MnCo2Ni (space group Pmm2)
functional: PBEsol
remark: doubtful: it includes the strain energy of another functional's geometry
enthalpy of formation: 0.1 eV per atom

ordered Hf0.25Zr0.75Se2 (space group Amm2)
functional: PBEsol
enthalpy of formation: -1.1 eV per atom

SnO2 (tin(IV) oxide) (space group R32)
functional: PBE+D3(BJ)
enthalpy of formation: -1.1 eV per atom
experiment: SnO2 (rutile, P42/mnm): formation enthalpy = -138.8 kcal/mol

ScY3O6 (space group P-3m1)
functional: PBEsol
enthalpy of formation: -3.5 eV per atom

TlAuSnF6 (space group P3m1)
functional: AM05
enthalpy of formation: -1.7 eV per atom

ordered In0.5Al0.5P0.5Sb0.5 (space group P3m1)
functional: PBEsol
enthalpy of formation: -0.2 eV per atom

CaMg4Y (space group F-43m)
functional: PBE
enthalpy of formation: -0.1 eV per atom

wurtzite magnesium selenide (space group P63mc)
functional: PBEsol
enthalpy of formation: -1.2 eV per atom
experiment: MgSe (NaCl type (B1), Fm-3m): formation enthalpy = -272 kJ/mol (298 K)